compound; case; theory; remark; intrinsic coercive field for forward switching, from the steepest slope of the energy path [MV/cm]; intrinsic coercive field for backward switching, from the steepest slope of the energy path [MV/cm]
w-AlN with Ca at 6.25% of the metal sites and charge-balancing vacancies at 2.08% of the N sites; stress-free, one quasi-random Al45Ca3N47 cell, uniform polarization reversal through the layered hexagonal structure; DFT (PBEsol); "the same calculation in r2SCAN+rVV10 missed its lab check; real films switch at far lower fields"; 24.0; 24.5
polar orthorhombic (Pca21) ZrO₂ with Y on 6.25% of the cation sites and Mo on 3.12% of the cation sites; stress-free, one quasi-random Zr29Y2MoO64 cell, uniform polarization reversal with the polar and spacer layers swapping roles; r²SCAN+rVV10; "this method missed its lab check; real films switch at far lower fields"; 7.4; 7.8